1. a-InGaZnO4 (cooling rate 270 K/ps), O atom (neighbours Zn at 1.94 Å (which has 4 O), In at 2.05 Å (5 O), In at 2.06 Å (5 O)), defect-free, quenched sample 2, 1 eV broadening, energy scale calibrated to ZnO's measured peak: r²SCAN with half a core hole (remark: such values missed their lab check; a learned potential made the glass) photon energy at which the O K-edge absorption cross section first reaches 0.25 Mb 530.95 eV, absorption-weighted mean photon energy ⟨E⟩ at the O K edge from 528 to 548 eV 538.79 eV, oxygen K-edge absorption peak energy (1st of 4 peaks) 533.0 eV, photon energy of O K-edge absorption peak 2 of 4 536.4 eV, position of the 3rd of 4 oxygen K-edge X-ray absorption peaks 544.4 eV, location of the 4th of 4 maxima in the O K-edge absorption cross-section 546.5 eV